Formula & Space group & System & Functional & Result \\
\hline
CuBaSb₂ & P4/nmm, tetragonal & - & r²SCAN+rVV10 & EFG tensor eigenvalue Vzz for Ba -1.39 ×10²¹ V/m²; Ba quadrupolar asymmetry parameter ηQ 0.00; size of the Ba NMR quadrupolar coupling CQ 7.93 MHz; highest Ba NQR frequency 3.96 MHz; EFG tensor eigenvalue Vzz for Cu -0.36 ×10²¹ V/m²; Cu quadrupolar asymmetry parameter ηQ 0.00 \\
Sc4BiSb3 & I4/mmm & 121Sb Mössbauer spectrum & r²SCAN+rVV10 & mean isomer shift δ with respect to InSb 1.32 mm/s \\
Al₂Pd₄ZrY & P6̄m2, hexagonal & - & r2SCAN & energy width ΔE of the hyperbolic window 0.00 eV; average interband contribution to Im(ε) in the 800–2500 nm range 26 \\
GaFe₁₂Si₃ & R3̄m, rhombohedral & - & r2SCAN & local magnetic moment on Ga -0.09 μB \\
GaBa₂SbAs & P2₁/m, monoclinic & - & r²SCAN+rVV10 & closest Ga–As contact distance 2.37 Å; closest Ga–Sb contact distance 2.73 Å; closest Ba–As contact distance 3.10 Å \\
ZrAgKTe₃ & P2₁/m, monoclinic & - & r²SCAN+rVV10 & avg. Bader charge (K) 0.80 e; avg. Bader charge (Ag) 0.02 e; avg. Bader charge (Zr) 1.81 e; avg. Bader charge (Te) -0.88 e \\
NaGaPH & P3m1 & - & r²SCAN shifted to the HSE06 gap & long-wavelength index of refraction 2.48; high-frequency relative permittivity 6.16; RI at 589 nm 2.67; long-wavelength Δn 0.322; Δn(589 nm) 0.417; Abbe value 10 \\
Al₂NbTi & P4/mmm, tetragonal & - & r2SCAN & partial DOS of Ti 3d states at EF per eV and Ti atom 0.94; partial DOS of Nb 4d states at EF per eV and Nb atom 0.65; partial DOS of Al 3p states at EF per eV and Al atom 0.16 \\
In₃Pt₁₂Ti & P4/mmm, tetragonal & - & r2SCAN & K0 227 GPa \\
Pt₂NbTi₅ & P4̄m2, tetragonal & - & r2SCAN & energy width ΔE of the hyperbolic window 0.00 eV; average interband contribution to Im(ε) in the 800–2500 nm range 54 \\
Ag₂YLa₂ & P4/mbm, tetragonal & - & r2SCAN & shear modulus G 12.3 GPa; Young modulus 34.0 GPa; Poisson ratio 0.39; volumetric mass density 6.63 g/cm³; bulk modulus under hydrostatic loading 51.2 GPa; universal anisotropy factor AU 1.6 \\
Al₄Au₂LaSi & P4/nmm, tetragonal & - & r2SCAN & ωp 4.10 eV; rms band velocity at the Fermi level 8.00 ×10⁵ m/s; resistivity–mean free path product (ρλ) 25.5 ×10⁻¹⁶ Ω m²; min. plasma freq. 3.04 eV; ħω_p (max) 4.53 eV; resistivity–mean free path product along the best axis 21.9 ×10⁻¹⁶ Ω m² \\